Calculated properties

Within r2SCAN meta-GGA, tetragonal pentamolybdenum trisilicide is found to have a percent change of axes for 1 percent of volume (a) of 0.31 and a percent change of axes for 1 percent of volume (c) of 0.38.
Within r2SCAN meta-GGA, the hafnium iron silicide HfFe<sub>2</sub>Si<sub>2</sub> (space group Pbcm, no. 57) is found to have a percent change of axes for 1 percent of volume (a) of 0.30, a percent change of axes for 1 percent of volume (b) of 0.35 and a percent change of axes for 1 percent of volume (c) of 0.35.
MoB (molybdenum monoboride) (space group I4<sub>1</sub>/amd, no. 141) was studied in r2SCAN meta-GGA, where its percent change of axes for 1 percent of volume (a) equals 0.33 and its percent change of axes for 1 percent of volume (c) equals 0.34.
Within r2SCAN meta-GGA, the lanthanum scandium silicide LaScSi (space group I4/mmm, no. 139) is found to have a percent change of axes for 1 percent of volume (a) of 0.33 and a percent change of axes for 1 percent of volume (c) of 0.34.
Within r2SCAN meta-GGA, the silver platinum fluoride Ag<sub>2</sub>PtF<sub>6</sub> (space group P4<sub>2</sub>/mnm, no. 136) is found to have a percent change of axes for 1 percent of volume (a) of 0.55 and a percent change of axes for 1 percent of volume (c) of -0.11.
titanium aluminum carbide 312 MAX phase was studied in r2SCAN meta-GGA, where its percent change of axes for 1 percent of volume (a) equals 0.31 and its percent change of axes for 1 percent of volume (c) equals 0.39.
Within r2SCAN meta-GGA, the calcium iron silicide CaFe<sub>2</sub>Si<sub>2</sub> (space group I4/mmm, no. 139) is found to have a percent change of axes for 1 percent of volume (a) of 0.34 and a percent change of axes for 1 percent of volume (c) of 0.32.
Within r2SCAN meta-GGA, LaB<sub>2</sub>C<sub>2</sub> (space group P4/mbm, no. 127) is found to have a percent change of axes for 1 percent of volume (a) of 0.21 and a percent change of axes for 1 percent of volume (c) of 0.58.